Simulation summary

| compound | space group | theory | remark | energy of mixing from Ba2SrTi3O9 and Ba2SrHf3O9 in the Cmmm structure [meV/atom] |
|---|---|---|---|---|
| Ba2SrHfTi2O9 | Cmmm | HSEsol | doubtful: it includes the strain energy of another functional's geometry | 10.17 |